First-principles data

Q: What does r2SCAN+rVV10 give for LiCaLaN₂ in P3m1?
A: The largest coupling of a longitudinal thickness vibration is 15.8 %, the largest longitudinal piezoelectric strain coefficient is 78.3 pC/N, the largest longitudinal piezoelectric stress coefficient is 2.73 C/m², the largest transverse coefficient e31,f of a clamped film is 4.76 C/m², the largest longitudinal piezoelectric voltage coefficient is 124.3 mV m/N and the largest harvesting figure e31,f²/ε is 47.8 GPa.

Task: estimate the r²SCAN result for sodium orthoniobate in Pmn2₁.
Answer: largest coupling of a longitudinal thickness vibration 25.8 %, largest longitudinal piezoelectric strain coefficient 50.0 pC/N, largest longitudinal piezoelectric stress coefficient 0.83 C/m², largest transverse coefficient e31,f of a clamped film 1.04 C/m², largest longitudinal piezoelectric voltage coefficient 505.9 mV m/N and largest harvesting figure e31,f²/ε 17.0 GPa